Simulation summary

At the DFT (r2SCAN) level, a neutral V(Cl) center (4-fold site) in KMgCl3 [P4/mbm, No. 127] (40 atoms/cell) shows a total magnetization of the cell of 1 μB and a largest atomic spin magnetic moment of 0.064 μB.

At the DFT (r2SCAN) level, a Hg(Al) center (site 2 of 6) in YInAl6N8 [Pm, No. 6] (1-in-12 replacement) shows a total magnetization of the cell of 1 μB and a largest atomic spin magnetic moment of 0.296 μB.

According to DFT (PBEsol), a neutral Cu(i) center in RaCoO6At [P312, No. 149] (27 atoms/cell) has a total magnetization of the cell of 0.926 μB and a largest atomic spin magnetic moment of 0.108 μB.

At the r²SCAN+D4 level, a neutral H(i) center in Cd2Zn5S7 [R3m, No. 160] (42 atoms/cell) (remark: doubtful: the moment doesn't fit the electron count, so bands are partly filled on this k-mesh) shows a total magnetization of the cell of 0.875 μB and a largest atomic spin magnetic moment of 0.161 μB.

At the DD-r²SCANH level, a neutral Se(Au) center in Cs5AuO2Se [P4/mmm, No. 123] (36 atoms/cell) shows a total magnetization of the cell of 1 μB and a largest atomic spin magnetic moment of 0.253 μB.

At the PBE0 level, a Cl(Se) center (site 2 of 2) in Pb8S3Se4Te [P4/mmm, No. 123] (1-in-8 replacement) (remark: doubtful) shows a total magnetization of the cell of 0.000 μB and a largest atomic spin magnetic moment of 0.000 μB.

At the PBEsol+D3(BJ) level, a neutral Cu(Ga) center in CuGaSi2O6 [R3, No. 146] (40 atoms/cell) shows a total magnetization of the cell of 2 μB and a largest atomic spin magnetic moment of 0.380 μB.

At the DFT (PBEsol) level, a Mn(V) center (site 1 of 4) in HfNbV2C4 [R3m, No. 160] (25% Mn substitution) (remark: doubtful) shows a total magnetization of the cell of 1.846 μB.